We ran PBEsol on CaH2GeO4 (space group I-42d) (at 6 GPa) and found that its CBM effective mass is 0.44 m₀.
We ran PBEsol on ordered Cd0.5Zn0.5S (space group R3m) and found that its CBM effective mass is 0.14 m₀.
When layered perovskite La2Na2O10Ti3 ((001) plane strained biaxially by +4.5%, remaining dimensions unchanged) is calculated with PBEsol, the CBM effective mass is 0.66 m₀.
We ran WC on PbSSeZn (space group P3m1) (at p = 2 GPa) and found that its CBM effective mass is 0.67 m₀.
We ran LDA on Ag2CrO4 (silver chromate) (space group Cmcm) and found that its CBM effective mass is 1.37 m₀.
When ordered Sc0.875In0.125N (space group C2/m) (ε_biax = -1% in the (010) plane) is calculated with r²SCAN+D3(BJ)-ATM, the CBM effective mass is 0.31 m₀.
When Cs2S3 (dicesium trisulfide) (space group Cmc21) is calculated with r2SCAN, the CBM effective mass is 0.69 m₀.
We ran PBE on ordered Mg0.5Zn0.5Se (space group P3m1) and found that its CBM effective mass is 0.13 m₀.
When Au2ScGaS4 (gold scandium gallium sulfide) (space group P-3m1) is calculated with r²SCAN+D3(BJ), the CBM effective mass is 0.37 m₀.
When ordered InSe0.75S0.25 (space group R3m) (at p = 2 GPa) is calculated with r²SCAN+D3(BJ), the CBM effective mass is 0.10 m₀.
We ran r²SCAN+D3(BJ) on CuC5N3H4S (space group P21) (ε_biax = +0.5% in the (001) plane) (remark: doubtful: the k-points may have missed a band edge, or a crossing of bands) and found that its CBM effective mass is 5.78 m₀.
When SrAlGeH (space group P3m1) is calculated with r2SCAN, the CBM effective mass is 0.34 m₀.
When scheelite-type silver pertechnetate (ε_[001] = +1%, uniaxial) is calculated with PBE, the CBM effective mass is 1.18 m₀.
We ran r2SCAN on LuAgSe2 (lutetium silver selenide) (space group P212121) and found that its CBM effective mass is 0.69 m₀.
We ran PBE+U on a sheet of CdMnCl4 (+2% uniaxial strain in its plane, at right angles to a shortest lattice vector) and found that its CBM effective mass is 0.47 m₀.
When MgO (magnesium oxide) (space group Fm-3m) is calculated with WC, the CBM effective mass is 0.34 m₀.